Computed values

When the Ca-Mg-Y compound CaMg<sub>4</sub>Y in P-6m2 (+1.6% biaxial strain in the (0001) plane, other dimensions held) is calculated with PBEsol, the average nearest-neighbor distance is 3.199 Å, the shortest bond length from Y to its first coordination sphere is 3.555 Å and the first-shell Y bond distance (max.) is 3.792 Å.